hybrid DFT (HSE06) gives a lithium substitutional on rhodium (LiRh) in L12 TaRh3 (space group Pm-3m) (on 1 of 24 sublattice sites) a density of states within about 0.4 eV of the Fermi energy of 0.397 states/eV per atom. BLYP gives a neutral oxygen vacancy (VO) in tetragonal cadmium ferrite (space group I41/amd) (28-atom cell, chemical potentials of the pure elements) (remark: doubtful: it includes the strain energy of another functional's geometry) a defect formation enthalpy ΔHf of 2.78 eV. DFT (r2SCAN) gives an antimony substitutional on aluminum (SbAl) in aluminum nitride (on 1 of 36 sublattice sites) a lattice parameter a of 3.117 Å, a cell length c of 5.029 Å, an average distance from the impurity site to the 4 nearest atoms of 2.234 Å and a change in cell volume per atom of 1.679 %. MACE-MPA-0 (machine-learned potential) gives the (110) facet of tetragonal Fe2CoPtNi2 (space group P4mm) (5.5 Å thin film) a γ_surf of 2.16 J/m². DFT (r2SCAN) gives an iron substitutional on cobalt (FeCo) in tetragonal Co2Pt3 (space group I4/mmm) (on 1 of 10 sublattice sites) a density of states within about 0.4 eV of the Fermi energy of 0.740 states/eV per atom, a spin polarisation in the vicinity of the Fermi level of -55.08 %, a total magnetic moment per cell of 27.34 μB and a maximum local spin moment of 3.331 μB. r²SCAN+SOC gives the (110) facet of orthorhombic AgCuIn2Bi2 (space group F222) (9.7 Å thin film) a density of states within about 0.2 eV of the Fermi energy of 0.423 states/eV per atom. MACE-MPA-0 (machine-learned potential) predicts that a neutral Ca vacancy in CaSb3 (space group C2/m) (32-atom cell, Sb-rich) has a defect formation enthalpy ΔHf of 0.92 eV. MS1 gives the (10-10) facet of hexagonal TaReSi (space group P-62m) (11.8 Å thin film) an E_vac − EF of 4.54 eV. AM05 predicts that Zr3Co2Zn (space group P4/mmm) has a density of states within about 0.4 eV of the Fermi energy of 0.950 states/eV per atom. hybrid DFT (HSE06) predicts that orthorhombic Ru3CoRh2Al6 (space group Cmmm) has a density of states within about 0.4 eV of the Fermi energy of 0.273 states/eV per atom. DFT (r2SCAN) gives a copper substitutional on zinc (CuZn) (6-fold site) in rhombohedral Ca3PtZn8 (space group R-3m) (on 1 of 32 sublattice sites) a substitution energy E_sub of 0.14 eV. DFT (r2SCAN) gives a zirconium substitutional on hafnium (ZrHf) in monoclinic Ca3Hf2TaN6 (space group C2/m) (on 1 of 6 sublattice sites) a density of states within about 0.4 eV of the Fermi energy of 0.157 states/eV per atom. DFT (LDA) gives the (10-10) facet of hexagonal Y3NiSn5 (space group P-62m) (13.3 Å thin film) a density of states within about 0.2 eV of the Fermi energy of 0.538 states/eV per atom. rev-vdW-DF2 predicts that SnHg3Se4 (space group Pmn21) (remark: doubtful: it includes the strain energy of another functional's geometry) has an E_form of -0.12 eV atom⁻¹. DFT (PBEsol) predicts that the (001) facet of orthorhombic thallium triiodide (space group Pnma) (4.8 Å thin film) has an EA of 4.23 eV. rev-vdW-DF2 gives a nanosheet of monoclinic Pt3SSe2Te3 (space group Cm) (2 monolayers) (remark: doubtful) an E_vac − EF of 5.32 eV.